Ag atom at the [1-100]-axis symmetric tilt grain boundary on the (11-22) plane of hcp Ru, areal solute density 1/0.95 nm⁻²; r2SCAN meta-GGA (remark: not checked against measurements; the host has moments that may be an artifact); E_seg^FS (substitutional site in bulk Ru → most stable site on either fracture surface, negative = bound): -2.38 eV
In at the Ru(0001)/bcc Ta(110) coincidence interface, one impurity atom per 0.76 nm², near-coincidence match of 6:5 surface cells, in-plane rotation 19.5°, misfit accommodated by straining the tantalum 0.2% and -1.8%; r2SCAN meta-GGA (remark: not checked against measurements; an idealized interface, with no sites tried inside the Ta; the conductor would break within itself first); E_seg^FS, solute from a bulk substitutional site in Ru to the Ru fracture surface (negative = binding): -2.48 eV